Calculated properties

formula	symmetry	case	theory	volumetric change [%]
hexagonal TeZn	P63mc, hexagonal	external pressure of 6 GPa	PBEsol	-8.958
Pb3Si5C4	P3m1	at 4 GPa	PBEsol	-4.056
Cd3HgTe6Zn2	P3m1, trigonal	external pressure of 6 GPa	PBE	-11.45
Mn2CoNiSb2	R3m	at 3 GPa	PBEsol	-2.082
C2N3Nb5	R-3m, rhombohedral	external pressure of 8 GPa	PBEsol	-2.350
ordered Ta0.5Nb0.5Ru	P4mm, tetragonal	external pressure of 8 GPa	PBEsol	-2.981
CuTi	P-6m2, hexagonal	external pressure of 5 GPa	PBEsol	-3.720
MoO9W2	P4/mmm, tetragonal	external pressure of 2.5 GPa	PBE	-1.083
GeBi2Te4	R-3m	at 4 GPa	rVV10	-8.255
Au2InNiSn	P3m1, trigonal	external pressure of 1.5 GPa	PBE	-1.862
Cl2IK3	P-6m2, hexagonal	external pressure of 2 GPa	LDA	-7.782
chalcopyrite CuGaSe2	-	external pressure of 4 GPa	PBEsol	-4.804
Ag2Cu4Ni	I4mm, tetragonal	external pressure of 12 GPa	PBEsol	-6.411
GaMo3SnZr3	R3, rhombohedral	external pressure of 12 GPa	PBEsol	-6.400
BiNaS2	P4/mmm, tetragonal	external pressure of 4 GPa	r²SCAN	-5.476
Bi2GaTl	P4/mmm, tetragonal	external pressure of 3 GPa	PBE	-6.425
S3Se4TeW4	P3m1, trigonal	external pressure of 0.5 GPa	r²SCAN+D3(BJ)	-1.102
O2SnZn	P4mm, tetragonal	external pressure of 1.5 GPa	PBE+D3(BJ)	-5.693
GaAlAsSb	R3m	at 1 GPa	PBE	-1.719
RuNiSi4	R-3m	at 8 GPa	PBEsol	-4.255
ordered Hf0.5Ti0.5N	P4/mmm, tetragonal	external pressure of 2.5 GPa	PBEsol	-0.843
TiSiC2	P3m1	at 6 GPa	PBE	-3.064
NbO4Sc	P-4m2, tetragonal	external pressure of 10 GPa	PBE	-5.279
NbS8W3	P-6m2, hexagonal	external pressure of 0.5 GPa	PBE+D3(BJ)	-0.912
HfO6Pb2Sn	I4mm, tetragonal	external pressure of 6 GPa	PBEsol	-3.567
TiZrN2	P4/mmm	at 2 GPa	PBE	-0.768
MnTe	P63/mmc, hexagonal	external pressure of 4 GPa	LDA	-4.400
BaLa3Sb3S	P-6m2	at 1.5 GPa	PBE	-3.520
Co2Ni2RuSi10	R3m, rhombohedral	external pressure of 4.5 GPa	PBEsol	-2.321
VTaC2	P-6	at 5 GPa	PBEsol	-1.875
GeSc2Se2Te2	R3m, rhombohedral	external pressure of 2 GPa	PBE+D3(BJ)	-6.178
Sr2PbMgNb2O9	P-3m1	at 20 GPa	PBE	-10.66